DFT results

| crystal | space group | case | theory | theoretical bandgap energy [eV] |
|---|---|---|---|---|
| ZnHg2MgTe4 | Pmm2, #25 | -3% uniaxial strain along [001], other dimensions held | HSE06 | 1.25 |
| CO2 | Pnma, #62 | - | DD-PBE0+SOC | 11.89 |